[HSE06 ΔSCF] Al2O3 layer on the (0001) surface of Al0.25Ga0.75N, O atom (bonded to 3 Al at 1.74 to 1.84 Å; 3.3 Å from the defect's centre; 1.4 Å into the amorphous Al2O3 from the interface at the N face (000-1) of Al0.25Ga0.75N) at an N dangling bond (backed by two Ga and one Al) with O in place of the N (charge 0; 1.2 Å into the Al0.25Ga0.75N from the interface at the N face (000-1) of Al0.25Ga0.75N) in a stack (remark: atoms' shifts narrowly missed their lab check; one small model of the interface; the glass has partly ordered): O 1s binding energy shift relative to the average inside the defect-free amorphous Al2O3 = 0.17 eV
[rev-vdW-DF2] CH2CH2I adsorbed on Mo(110) precovered with 8.9 Cl per nm², 1.12 nm² cell (remark: the layer rearranges into a higher form than its reference, and a lower one may exist): shortest adsorbate-to-substrate C–Mo bond distance = 2.34 angstrom, longest C–H bond in the adsorbed species = 1.11 angstrom, C–C bond length in the adsorbate = 1.50 angstrom, C–I bond distance in the adsorbate = 2.22 angstrom
[rev-vdW-DF2 on r²SCAN+rVV10 geometries] amorphous GeO2, reaction Ge-O + CH3OH → Ge-OCH3 + H-O of one molecule with one Ge-O bond, mean over 3 typical bonds (remark: barely checked against measurements; a learned potential made the glass; probably about 0.2 eV too low, to judge by coupled cluster on molecules; at some sites the attacked bond doesn't fully break; at some sites a higher saddle may lie on the way): transition state energy ETS (referenced to the free gas and pristine glass) = 0.95 eV
[DFT-HSE06] BN (space group F-43m, No. 216), vanadium on the B site, charge +1, spin 1/2, about D2d symmetry, nucleus: B with 4 N at 1.56 to 1.57 Å, 3.62 Å from the atom with the most spin, mean of 4 alike: ¹¹B quadrupolar coupling constant CQ = -0.12 MHz, Voronoi spin population of the atom = 0.000 electrons
[ωB97M-V/SMD//B3LYP-D4] fourth intermediate in the aqueous cleavage of the Si-N bond of SiF3-NHSiH3 (a cluster model of silicon nitride) by water (helped by H2SO4), 3 further explicit waters, etchant at 1 mol/L, its parts already together, associative path; at this point: adduct: Wiberg bond index of the newly formed Si–O bond = 0.72
[DFT-r2SCAN] beta-Ga2O3 (space group C2/m), Li on Ga's site next to interstitial H, on the Ga site with 4 O neighbours at a mean 1.84 Å, net spin 1 μB at charge 0 and 0 μB at charge -1 (remark: such energies were too low in their lab check): vertical emission energy for radiative capture of an electron by the defect in charge state 0 = 1.27 eV
[rev-vdW-DF2] EtCp release from Al(CH3CH(CH2)CH3)2(EtCp)* to Al(CH3CH(CH2)CH3)2* on RuAl(110) terminated by both Al and Ru, with the EtCp remaining adsorbed as EtCp* (remark: this method puts whole depositions too far uphill; an adsorbate's ring lies on the surface, and has nearly left its metal): ΔE_rxn (species adsorbed separately) = -0.34 eV
[transition-state theory on RPBE//r²SCAN+rVV10] amorphous Si2N2O with 1.7 NH2, 3.4 OH and 3.4 NH per nm², etch step (*NH)2(*O)Si(OH) + H2O(g) + H2O(g) → (*NH)(*O)Si(OH)2 + *NH2 + H2O(g) (H2O breaking the Si-N back bond, with a second H2O as the proton's relay), at the Si that starts bonded to O at 1.62, O at 1.66, N at 1.70 and N at 1.73 Å, whose 1.73 Å bond breaks, 1.18 nm² cell (remark: r2SCAN+rVV10 missed its lab check on barriers; its edge-sharing tetrahedra may be unusually reactive; one patch of a glass that a learned potential made; one site of one small amorphous model; the surface is metastable, as it has a lower form): log10 of the forward rate constant (s⁻¹) at 25 °C, starting from the adsorbed reactant = -17.1, log10 of the forward rate constant (s⁻¹) at 250 °C, starting from the adsorbed reactant = -5.2, log10 of the forward rate constant (s⁻¹) at 600 °C, starting from the adsorbed reactant = 1.1